[DFT-HSE06] Hf-site In near the a-HfO2/a-InGa3Zn2O8 interface, d = 0.6 Å from interface 2 into a-HfO2, local coordination 6 × O (remark: one site in one model; a metastable level; this method missed its lab check): vertical CTL (0 → -1) referenced to the VBM of a-InGa3Zn2O8 = 2.32 eV, relaxation energy after the vertical transition from charge 0 to -1 = 1.36 eV, configuration coordinate displacement ΔQ for the 0/-1 transition = 4.4 amu^½ Å